Calculated properties

AlPO₄ (P2₁, monoclinic) by r2SCAN meta-GGA (remark: signs depend on the cell's orientation) -> d14 -5.2 pC/N, d16 -1.3 pC/N, d21 -2.4 pC/N, d22 2.4 pC/N, d23 -1.0 pC/N, d25 1.4 pC/N
defect chalcopyrite HgAl₂S₄, conduction electrons by r2SCAN+SOC -> thermoelectric power at 300 K and a carrier density of 1e+18 cm⁻³ -336 μV/K, thermoelectric power at 300 K and a carrier density of 1e+19 cm⁻³ -154 μV/K, thermoelectric power at 300 K and a carrier density of 1e+20 cm⁻³ -44 μV/K